{"formula": "gamma-zirconium monohydride", "sg": "No. 131", "case": "+1.6% equibiaxial strain in (001), other strain components zero", "xc": "r²SCAN", "computed band gap [eV]": 0.00}
{"formula": "ZrTa3Si2C6", "sg": "P3m1", "xc": "HSE", "density of states within about 0.4 eV of the Fermi level [states/eV per atom]": 0.191}